DFT results

Within RPBE, F interface diffusion at the Ir(111) ∥ α-quartz SiO₂(0001) CSL interface (O-terminated) (matched at 13:4 surface cells, rotated by 13.9°, SiO2 strained by -0.4% and -0.4%) (remark: the same calculation in r2SCAN missed its lab check; an idealized interface; metastable, as the host can rebuild around the defect; some host atoms leave their sites in the lowest form; the defect probably lies lower away from the interface) is found to have an energy of the interstitial F above the most stable state of F there of 0.08 eV.